DFT results

* monoclinic Cd₂TeSe in Cm, No. 8, -1.5% uniaxial strain along [010]: HSE06@PBE calculated direct gap Eg,dir 1.105 eV